r2SCAN+rVV10 predicts that Cu(001) on top of quartz-structured SiO2(0001) has an equilibrium interface separation deq of 2.91 angstrom.
r2SCAN+rVV10 predicts that Ag(001) on top of YOF(0001) has an equilibrium interface separation deq of 2.59 angstrom.
r2SCAN+rVV10 predicts that Co(0001) on top of LaScO3(001) has an equilibrium interface separation deq of 1.73 angstrom.
r2SCAN+rVV10 predicts that Au(001) on top of BaF2(111) has an equilibrium interface separation deq of 2.59 angstrom.
r2SCAN+rVV10 gives Fe(110) on top of BaWO4(101) an equilibrium interface separation deq of 2.35 angstrom.
r2SCAN+rVV10 predicts that Au(111) on top of SnO2(101) has an equilibrium interface separation deq of 2.13 angstrom.
r2SCAN+rVV10 predicts that Pt(111) on Ga2O3(01−12) (corundum structure) has an equilibrium interface separation deq of 2.02 angstrom.
r2SCAN+rVV10 predicts that RuAl(110) on top of corundum-structured Al2O3(0001) has an equilibrium interface separation deq of 2.02 angstrom.
r2SCAN+rVV10 gives Sn(100) on SiO2(100) (rutile structure) an equilibrium interface separation deq of 3.22 angstrom.
r2SCAN+rVV10 predicts that Ru(0001) on YOF(0001) (rhombohedral oxyfluoride structure) has an equilibrium interface separation deq of 2.34 angstrom.
r2SCAN+rVV10 predicts that Rh(111) on Sr-ended SrHfO3(101) (orthorhombic perovskite structure) has an equilibrium interface separation deq of 2.37 angstrom.
r2SCAN+rVV10 gives Pd(111) on top of tetragonal zirconia-structured ZrO2(101) an equilibrium interface separation deq of 2.00 angstrom.
r2SCAN+rVV10 gives Pd(111) on top of TiN(001) an equilibrium interface separation deq of 2.29 angstrom.
r2SCAN+rVV10 gives Ru(0001) on top of Sn-terminated CaSnO3(010) an equilibrium interface separation deq of 1.76 angstrom.
r2SCAN+rVV10 predicts that Au(111) on YVO4(100) (zircon structure) has an equilibrium interface separation deq of 2.25 angstrom.
r2SCAN+rVV10 predicts that Au(111) on LaScO3(001) (orthorhombic perovskite structure) has an equilibrium interface separation deq of 2.32 angstrom.
r2SCAN+rVV10 predicts that Cd(0001) on top of baddeleyite-structured HfO2(111) has an equilibrium interface separation deq of 2.33 angstrom.
r2SCAN+rVV10 gives Pt(001) on top of NaF(001) an equilibrium interface separation deq of 2.46 angstrom.
r2SCAN+rVV10 gives Ni(111) on top of CaWO4(001) an equilibrium interface separation deq of 1.70 angstrom.
r2SCAN+rVV10 predicts that Au(111) on top of BaWO4(001) has an equilibrium interface separation deq of 2.65 angstrom.
r2SCAN+rVV10 predicts that Cu(111) on Ti-ended PbTiO3(100) (tetragonal perovskite structure) has an equilibrium interface separation deq of 2.21 angstrom.
r2SCAN+rVV10 gives Na(110) on MgO(001) (rock salt structure) an equilibrium interface separation deq of 2.98 angstrom.
r2SCAN+rVV10 predicts that Mo(110) on top of NaCl(110) has an equilibrium interface separation deq of 2.38 angstrom.
r2SCAN+rVV10 predicts that Rh(111) on top of Li2O(111) has an equilibrium interface separation deq of 2.43 angstrom.
r2SCAN+rVV10 gives Ir(111) on CaO(001) (rock salt structure) an equilibrium interface separation deq of 2.45 angstrom.
r2SCAN+rVV10 gives Cu(111) on top of Ta2O5(100) an equilibrium interface separation deq of 2.02 angstrom.
r2SCAN+rVV10 gives Nb(110) on top of polar orthorhombic hafnia-structured HfO2(210) an equilibrium interface separation deq of 1.49 angstrom.
r2SCAN+rVV10 predicts that TiN(001) on top of polar orthorhombic hafnia-structured ZrO2(110) has an equilibrium interface separation deq of 2.04 angstrom.
r2SCAN+rVV10 predicts that Ru(0001) on TiO2-ended BaTiO3(001) (cubic perovskite structure) has an equilibrium interface separation deq of 2.02 angstrom.
r2SCAN+rVV10 predicts that W(110) on top of quartz-structured SiO2(0001) has an equilibrium interface separation deq of 3.26 angstrom.
r2SCAN+rVV10 predicts that Pt(001) on top of LiYF4(112) has an equilibrium interface separation deq of 1.97 angstrom.
r2SCAN+rVV10 predicts that Ni(001) on top of LaAlO3(10−10) has an equilibrium interface separation deq of 1.49 angstrom.